Computed values

r2SCAN run on orthorhombic LaRhN3 (#65) finished: computed band gap = 0.00 eV
r²SCAN+U run on FeTiV4O12 (C2) finished: computed band gap = 1.07 eV